Simulation summary

Crystal & Symmetry & System & Method & Remark & Result \\
\hline
CoNiGeSi & P2_1, No. 4 & (1 0 0) face, 9.1 Å film & WC & - & density of states within about 0.2 eV of the Fermi level 0.537 states/eV per atom \\
Li2Ga & Cmcm & (010) surface, 18.7 Å film & PBEsol & - & density of states within about 0.2 eV of the Fermi level 0.354 states/eV per atom \\
La3ScGe3 & P-6m2 & (11-20) surface, 11.7 Å film & r2SCAN & - & density of states within about 0.2 eV of the Fermi level 0.475 states/eV per atom \\
TeSe & P4/mmm, No. 123 & (1 1 0) face, 8.6 Å film & PW91 & doubtful & density of states within about 0.2 eV of the Fermi level 0.668 states/eV per atom \\
NiFe & P-6m2, No. 187 & (11-20) face, 8.6 Å film & r²SCAN+rVV10 & - & density of states within about 0.2 eV of the Fermi level 0.614 states/eV per atom; spin polarisation near the Fermi level -66.77 %; largest spin moment on one atom 3.147 μB \\
ThCr2Si2-type BaRu2As2 & - & (1 0 1) face, 11.8 Å film & PBEsol & - & density of states within about 0.2 eV of the Fermi level 0.668 states/eV per atom \\
FeAl & Pm-3m & (110) surface, 8.0 Å film & PBEsol & - & density of states within about 0.2 eV of the Fermi level 0.960 states/eV per atom; spin polarisation near the Fermi level -57.78 %; largest spin moment on one atom 2.042 μB \\
NiAl & - & (110)-oriented film, about 8 Å thick, with Ge for the outermost Al & PBE & - & density of states within about 0.2 eV of the Fermi level 0.556 states/eV per atom \\
PtGe2 & Pnnm, No. 58 & (1 0 0) face, 5.8 Å film & PBEsol & - & density of states within about 0.2 eV of the Fermi level 0.620 states/eV per atom \\
WC-type NbN & P-6m2 & (11-20) surface, 8.8 Å film & PW91 & - & density of states within about 0.2 eV of the Fermi level 0.530 states/eV per atom \\
AuInSn & I4mm, No. 107 & (1 1 0) face, 11.6 Å film & PBE & - & density of states within about 0.2 eV of the Fermi level 0.416 states/eV per atom \\
MnFeCo & Fmm2, No. 42 & - & PBE & - & density of states within about 0.2 eV of the Fermi level 1.307 states/eV per atom; mean Fermi velocity 2.470 10⁵ m/s; spin polarisation near the Fermi level 30.06 %; largest spin moment on one atom 2.434 μB \\
AuCu3-type YSn3 & Pm-3m, No. 221 & (1 1 1) face, 13.4 Å film & PBEsol & doubtful & density of states within about 0.2 eV of the Fermi level 0.555 states/eV per atom \\
ordered Ta0.25Nb0.75O2 & Cmmm, No. 65 & (0 1 0) face, 3.5 Å film & PBE & - & density of states within about 0.2 eV of the Fermi level 0.583 states/eV per atom \\
Pt & - & (1 1 0) face, 5.6 Å film & r2SCAN & - & density of states within about 0.2 eV of the Fermi level 1.813 states/eV per atom \\
ThCr2Si2-type BaFe2As2 & - & (1 0 0) face, 5.9 Å film & RPBE & doubtful & density of states within about 0.2 eV of the Fermi level 1.181 states/eV per atom \\